First-principles data

With r2SCAN, we obtain for ordered Si2Ge0.5Sn0.5C (Cm) (remark: doubtful: it includes the strain energy of another functional's geometry) an E − E(Pm order, 71% unlike pairs) of 139.3 meV per atom.